DFT results

| Crystal | Space group | Functional | Result |
|---|---|---|---|
| ordered Ta$_{0.5}$Nb$_{0.5}$FeSb | Pm, #6 | r2SCAN | nearest-neighbour Fe–Sb distance 2.56 angstrom; nearest-neighbour Nb–Fe distance 2.56 angstrom; nearest-neighbour Ta–Fe distance 2.56 angstrom |
| VTe2 | R-3m | r2SCAN+rVV10 | partial DOS of V 3d states at E$_F$ per eV and V atom 0.24; partial DOS of Te 5s states at E$_F$ per eV and Te atom 0.001; partial DOS of Te 5p states at E$_F$ per eV and Te atom 0.088 |